Calculated properties

- trigonal Li3PmBi2 (space group No. 164): DFT-r2SCAN electron occupation of the 5d subshell per promethium atom 2.0, electron occupation of the 6s subshell per bismuth atom 1.7, bismuth 6s band centre (filled states only, Fermi level at zero) -11.01 eV, electron occupation of the 6p subshell per bismuth atom 4.3, bismuth 6p band centre (filled states only, Fermi level at zero) -2.49 eV
- AgAu5Zn2 (space group Pbam): DFT-r2SCAN electron occupation of the 4d subshell per silver atom 9.9, silver 4d band centre (filled states only, Fermi level at zero) -5.05 eV, electron occupation of the 5d subshell per gold atom 9.8, gold 5d band centre (filled states only, Fermi level at zero) -4.80 eV, electron occupation of the 3d subshell per zinc atom 10, zinc 3d band centre (filled states only, Fermi level at zero) -7.85 eV
- orthorhombic Pd5Pt2Zn (space group No. 55): DFT-r2SCAN electron occupation of the 4d subshell per palladium atom 9.3, palladium 4d band centre (filled states only, Fermi level at zero) -2.69 eV, electron occupation of the 5d subshell per platinum atom 9.0, platinum 5d band centre (filled states only, Fermi level at zero) -2.93 eV, electron occupation of the 3d subshell per zinc atom 10, zinc 3d band centre (filled states only, Fermi level at zero) -7.00 eV
- monoclinic NiAuAs4 (space group No. 14): DFT-r2SCAN electron occupation of the 3d subshell per nickel atom 8.7, nickel 3d band centre (filled states only, Fermi level at zero) -2.78 eV, electron occupation of the 5d subshell per gold atom 9.3, gold 5d band centre (filled states only, Fermi level at zero) -5.83 eV, electron occupation of the 4s subshell per arsenic atom 1.8, arsenic 4s band centre (filled states only, Fermi level at zero) -11.23 eV
- monoclinic NiPd4Pt (space group No. 12): DFT-r2SCAN electron occupation of the 3d subshell per nickel atom 8.6, nickel 3d band centre (filled states only, Fermi level at zero) -2.55 eV, electron occupation of the 4d subshell per palladium atom 9.3, palladium 4d band centre (filled states only, Fermi level at zero) -2.77 eV, electron occupation of the 5d subshell per platinum atom 9.0, platinum 5d band centre (filled states only, Fermi level at zero) -3.22 eV
- Yb8Tl3 (space group P-1): DFT-r2SCAN electron occupation of the 5d subshell per ytterbium atom 1.5, ytterbium 5d band centre (filled states only, Fermi level at zero) -2.12 eV, electron occupation of the 4f subshell per ytterbium atom 13.8, ytterbium 4f band centre (filled states only, Fermi level at zero) -0.32 eV, electron occupation of the 6s subshell per thallium atom 1.1, thallium 6s band centre (filled states only, Fermi level at zero) -7.06 eV
- cubic VMnFeSi (space group No. 216): DFT-r2SCAN electron occupation of the 3d subshell per vanadium atom 3.9, vanadium 3d band centre (filled states only, Fermi level at zero) -2.81 eV, electron occupation of the 3d subshell per manganese atom 6.2, manganese 3d band centre (filled states only, Fermi level at zero) -1.84 eV, electron occupation of the 3d subshell per iron atom 7.1, iron 3d band centre (filled states only, Fermi level at zero) -2.17 eV
- monoclinic CoTaO4 (space group No. 13): r2SCAN+U electron occupation of the 3d subshell per cobalt atom 7.1, occupied Co 3d band center relative to the valence band maximum -2.52 eV, electron occupation of the 5d subshell per tantalum atom 2.3, occupied Ta 5d band center relative to the valence band maximum -4.48 eV, electron occupation of the 2p subshell per oxygen atom 4.9, occupied O 2p band center relative to the valence band maximum -3.39 eV
- Ce2TiWN6 (space group P21/c): DFT-r2SCAN electron occupation of the 5d subshell per cerium atom 1.5, occupied Ce 5d band center relative to the valence band maximum -3.42 eV, electron occupation of the 4f subshell per cerium atom 1.0, occupied Ce 4f band center relative to the valence band maximum -1.60 eV, electron occupation of the 3d subshell per titanium atom 2.1, occupied Ti 3d band center relative to the valence band maximum -3.31 eV
- orthorhombic TlNbV2O8 (space group No. 62): DFT-r2SCAN electron occupation of the 6s subshell per thallium atom 1.9, occupied Tl 6s band center relative to the valence band maximum -1.82 eV, electron occupation of the 6p subshell per thallium atom 0.4, occupied Tl 6p band center relative to the valence band maximum -2.34 eV, electron occupation of the 4d subshell per niobium atom 2.4, occupied Nb 4d band center relative to the valence band maximum -3.73 eV
- orthorhombic YBi3O4Cl4 (space group No. 25): r2SCAN+rVV10 electron occupation of the 2p subshell per oxygen atom 5.0, occupied O 2p band center relative to the valence band maximum -2.44 eV, electron occupation of the 3p subshell per chlorine atom 5.5, occupied Cl 3p band center relative to the valence band maximum -1.71 eV
- monoclinic Y2PdSi2 (space group No. 12): DFT-r2SCAN electron occupation of the 4d subshell per yttrium atom 2.1, yttrium 4d band centre (filled states only, Fermi level at zero) -2.30 eV, electron occupation of the 4d subshell per palladium atom 9.2, palladium 4d band centre (filled states only, Fermi level at zero) -3.72 eV, electron occupation of the 3p subshell per silicon atom 3.0, silicon 3p band centre (filled states only, Fermi level at zero) -2.86 eV
- rhombohedral Ba2MnMoO6 (space group No. 166): r2SCAN+U electron occupation of the 2p subshell per oxygen atom 5.0, occupied O 2p band center relative to the valence band maximum -3.49 eV
- Ba3Au2In9 (space group Immm): DFT-r2SCAN electron occupation of the 5p subshell per indium atom 2.3, indium 5p band centre (filled states only, Fermi level at zero) -2.65 eV
- tetragonal La8Pd5Au (space group No. 82): DFT-r2SCAN electron occupation of the 5d subshell per lanthanum atom 2.1, lanthanum 5d band centre (filled states only, Fermi level at zero) -1.94 eV, electron occupation of the 4f subshell per lanthanum atom 0.2, lanthanum 4f band centre (filled states only, Fermi level at zero) -2.03 eV, electron occupation of the 4d subshell per palladium atom 9.2, palladium 4d band centre (filled states only, Fermi level at zero) -3.62 eV
- monoclinic C16H36Ag2N4O5 (space group No. 5): r2SCAN+rVV10 electron occupation of the 4d subshell per silver atom 9.8, occupied Ag 4d band center relative to the valence band maximum -2.05 eV, electron occupation of the 2p subshell per carbon atom 2.8, occupied C 2p band center relative to the valence band maximum -5.38 eV, electron occupation of the 2p subshell per oxygen atom 4.8, occupied O 2p band center relative to the valence band maximum -3.68 eV